First-principles data

* gaseous ZnI⁺, cation of: zinc monoiodide: ωB97M-V//ωB97X-D3(BJ) lowest-energy spin multiplicity 1
* gaseous RhCp(CO): ωB97M-V//ωB97X-D3(BJ) 2S+1 (ground state) 1
* gaseous AuO, name: gold monoxide: ωB97M-V//ωB97X-D3(BJ) lowest-energy spin multiplicity 2
* gaseous Ru(iPr-amd)3, iPr-amd: N,N'-diisopropylacetamidinato: ωB97M-V//PBE0-D3(BJ) spin multiplicity 2S+1 of the electronic ground state 2
* gaseous ZrCpMe⁺, cation of: (cyclopentadienyl)(methyl)zirconium: ωB97M-V//ωB97X-D3(BJ) lowest-energy spin multiplicity 2
* gaseous Rh(C2H4), name: (ethylene)rhodium: ωB97M-V//ωB97X-D3(BJ) lowest-energy spin multiplicity 2
* gaseous Mo(OSiH2OSiH2OSiH2OSiH2Cl)Cl4: ωB97M-V//ωB97X-D3(BJ) 2S+1 (ground state) 2
* gaseous PtCl⁺, cation of: platinum monochloride: ωB97M-V//ωB97X-D3(BJ) lowest-energy spin multiplicity 3
* gaseous Ir(PH3), name: (phosphine)iridium: ωB97M-V//ωB97X-D3(BJ) lowest-energy spin multiplicity 2
* gaseous Cu(CH3C(O)CHC(CH2)O)(acac), acac: acetylacetonate: ωB97M-V//ωB97X-D3(BJ) 2S+1 (ground state) 3
* gaseous Ir(NH2)3⁻, anion of: triamidoiridium: ωB97M-V//ωB97X-D3(BJ) lowest-energy spin multiplicity 2
* gaseous BCl(OH2), name: aquachloroboron: ωB97M-V//ωB97X-D3(BJ) lowest-energy spin multiplicity 1
* gaseous MoO2(NMe2)⁻, anion of: (dimethylamido)dioxomolybdenum: ωB97M-V//ωB97X-D3(BJ) lowest-energy spin multiplicity 1
* gaseous MoFCl4⁺, cation of: tetrachlorofluoromolybdenum: ωB97M-V//ωB97X-D3(BJ) lowest-energy spin multiplicity 1
* gaseous MoCl3(NEtMe), name: trichloro(ethylmethylamido)molybdenum: ωB97M-V//ωB97X-D3(BJ) lowest-energy spin multiplicity 3
* gaseous Ru(CO)4(NH3): ωB97M-V//PBE0-D3(BJ) spin multiplicity 2S+1 of the electronic ground state 1
* gaseous BiPh2⁻, anion of: diphenylbismuth: ωB97M-V//ωB97X-D3(BJ) lowest-energy spin multiplicity 1
* gaseous Ru(PhEt)⁺, cation of: (ethylbenzene)ruthenium: ωB97M-V//ωB97X-D3(BJ) lowest-energy spin multiplicity 2
* gaseous Al(NEtMe)2⁻, anion of: bis(ethylmethylamido)aluminium: ωB97M-V//ωB97X-D3(BJ) lowest-energy spin multiplicity 1
* gaseous IrCp(SMe2)⁻, anion of: (cyclopentadienyl)(dimethyl sulfide)iridium: ωB97M-V//ωB97X-D3(BJ) lowest-energy spin multiplicity 2
* gaseous Si(NiPr2), name: (diisopropylamido)silicon: ωB97M-V//ωB97X-D3(BJ) lowest-energy spin multiplicity 2
* gaseous IrCp(CO)(PH3): ωB97M-V//PBE0-D3(BJ) spin multiplicity 2S+1 of the electronic ground state 1
* gaseous MoCl(CO)5⁺, cation of: pentacarbonylchloromolybdenum: ωB97M-V//ωB97X-D3(BJ) lowest-energy spin multiplicity 3
* gaseous CuCp2⁺, rearranged, cation of: bis(cyclopentadienyl)copper: ωB97M-V//ωB97X-D3(BJ) lowest-energy spin multiplicity 1
* gaseous CoOBr⁻, anion of: bromooxocobalt: ωB97M-V//ωB97X-D3(BJ) lowest-energy spin multiplicity 4
* gaseous SCl3⁻, anion of: sulfur trichloride: ωB97M-V//ωB97X-D3(BJ) lowest-energy spin multiplicity 1
* gaseous MnMe(CO)4⁻, anion of: tetracarbonyl(methyl)manganese: ωB97M-V//ωB97X-D3(BJ) lowest-energy spin multiplicity 2
* gaseous FeOBr2⁺, rearranged, cation of: dibromooxoiron: ωB97M-V//ωB97X-D3(BJ) lowest-energy spin multiplicity 6
* gaseous VCl3(NCO): ωB97M-V//PBE0-D3(BJ) spin multiplicity 2S+1 of the electronic ground state 2
* gaseous Mo(O)H⁺, cation of: hydridooxomolybdenum: ωB97M-V//ωB97X-D3(BJ) lowest-energy spin multiplicity 3
* gaseous Ru(CO)3(NMe3)⁺, cation of: tricarbonyl(trimethylamine)ruthenium: ωB97M-V//ωB97X-D3(BJ) lowest-energy spin multiplicity 2
* gaseous Si(OH)(OEt), name: ethoxo(hydroxo)silicon: ωB97M-V//ωB97X-D3(BJ) lowest-energy spin multiplicity 1